Calculated properties

Within DFT (r2SCAN), Si in place of Hf at the (011) twin boundary in m-HfO2 (most stable site, charge 0, one solute atom per 1.13 nm²) is found to have a shortest Si-O distance from the solute of 1.64 Å, a Si solute charge from Bader analysis of 3.32 e and a Voronoi volume V_V of solute Si of 6.8 Å^3.